First-principles data

r2SCAN predicts that orthorhombic BaSrPtH6 (C222_1, #20) has a computed minimum direct band gap of 1.89 eV.
PBE gives cubic Rb2CaXeO6 (Fm-3m, #225) a heat of formation of -0.81 eV per atom.
r2SCAN+U gives cubic Cs2FeInF6 (Fm-3m, #225) a maximum local magnetic moment of 4.07 μ_B, a μ_0M of 0.00 T and an energy change from FM to the most stable non-FM ordering of -8 meV per magnetic atom.
HSE06 gives AgSO4 (Ibam) a computed minimum direct band gap of 2.06 eV and a ρ_calc of 3.67 g/cm3.
PBE predicts that CaHo2Te4 (R-3m) (remark: 4f moments left out) has a total magnetic moment per atom of 0.00 μ_B/atom.
r2SCAN+rVV10 with independent particles and HSE06's gap, at 589 nm gives monoclinic ZrSeS2 (P2_1/m, #11) (gap: HSE06, wavelength: 589, thickness: 500) a real part of the complex refractive index at 589 nm of 3.08 and a birefringence Δn at 589 nm of 0.291.
PBE predicts that tetragonal BaAuF (P4/nmm, #129) has a total magnetic moment per atom of 0.00 μ_B/atom.
r2SCAN+U gives CoV2O5 (C2/c) a ρ_calc of 4.14 g/cm3.
PBE predicts that tetragonal Ta2Au (I4/mmm, #139) has a heat of formation of 0.06 eV per atom.
r2SCAN predicts that cubic Cs2NaFeF6 (Fm-3m, #225) has a total magnetic moment per atom of 0.00 μ_B/atom.
r2SCAN predicts that tetragonal Li2CuFeO4 (I-4m2, #119) has a computed band gap of 0.39 eV.
r2SCAN gives Ba2YPaO6 (Fm-3m) a heat of formation of -3.61 eV per atom.
HSE06 gives orthorhombic TlBiF6 (Pmn2_1, #31) a computed minimum direct band gap of 3.75 eV.
r2SCAN gives rhombohedral Li2Ni3RuO8 (R-3, #148) (remark: the magnetic order is undecided) a total magnetic moment per atom of 0.14 μ_B/atom.
r2SCAN gives KEuMn2O6 (P4/mmm) a ρ_calc of 6.16 g/cm3, an energy relative to competing phases of 42 meV atom⁻¹, a cohesive energy per atom of 4.96 eV per atom and a total DOS at the Fermi energy of 0.07 per eV per atom.
r2SCAN+rVV10 gives trigonal silicon monochloride (SiCl) (P-3m1, #164) a volume of 25.1 Å3/atom.
PBE predicts that CsPb6 (Fm-3) has a ρ_calc of 6.13 g/cm3, an energy relative to competing phases of 63 meV atom⁻¹ and a cohesive energy per atom of 2.66 eV per atom.
PBE gives rhombohedral Tm2Ni8Be9 (R-3m, #166) a ρ_calc of 7.15 g/cm3, an energy relative to competing phases of 94 meV atom⁻¹ and a total DOS at the Fermi energy of 0.69 per eV per atom.
PBE predicts that orthorhombic ReP2 (Pnnm, #58) has a total magnetic moment per atom of 0.00 μ_B/atom.
PBE gives tetragonal Ce3Ni2B2N3 (I4/mmm, #139) a ρ_calc of 7.69 g/cm3, an energy relative to competing phases of -6 meV atom⁻¹, a cohesive energy per atom of 6.20 eV per atom and a total DOS at the Fermi energy of 1.02 per eV per atom.
DD-r2SCANH with spin-orbit coupling predicts that trigonal CuGeSeI (P3m1, #156) has a computed band gap of 0.95 eV.
r2SCAN predicts that orthorhombic Ca2PtZn (Pmn2_1, #31) has a ρ_calc of 5.82 g/cm3, an energy relative to competing phases of 3 meV atom⁻¹, a cohesive energy per atom of 3.54 eV per atom and a total DOS at the Fermi energy of 0.51 per eV per atom.
r2SCAN+rVV10 gives IrO2F2 (P21/c) a volume of 11.5 Å3/atom.
r2SCAN predicts that tetragonal AcCuS2 (P4/nmm, #129) has a total magnetic moment per atom of 0.00 μ_B/atom.
r2SCAN+rVV10 predicts that trigonal AgAuTe2 (P-3m1, #164) has a total magnetic moment per atom of 0.00 μ_B/atom.
r2SCAN predicts that monoclinic K2TlFe3O6 (C2/m, #12) has a ρ_calc of 5.89 g/cm3 and a cohesive energy per atom of 4.34 eV per atom.
PBE gives tetragonal zirconium(IV) nitride (Zr3N4) (I4/mmm, #139) a total magnetic moment per atom of 0.00 μ_B/atom.
r2SCAN+U gives monoclinic K2CoO3 (C2/m, #12) a volume of 17.0 Å3/atom.
PBE gives cubic Ca3Al (Fm-3m, #225) a total magnetic moment per atom of 0.00 μ_B/atom.
r2SCANh predicts that CaTiN2 (Pmmn) has a computed minimum direct band gap of 1.79 eV, a ρ_calc of 3.62 g/cm3 and an energy relative to competing phases of -99 meV atom⁻¹.
PBE predicts that tetragonal KIF3 (P4_2/mmc, #131) has a heat of formation of -1.88 eV per atom.
rev-vdW-DF2 predicts that rhombohedral LaGe2SbSe6 (R3, #146) has a computed smallest direct bandgap minus fundamental bandgap of an isolated layer of 0.32 eV, an ionisation energy of a free-standing layer of 5.99 eV, a work function difference ΔΦ between the two faces of a free-standing layer of 0.00 eV, a computed E_g(monolayer) − E_g(bulk) of 0.23 eV and an areal magnetization of an isolated monolayer of 0 μB per nm².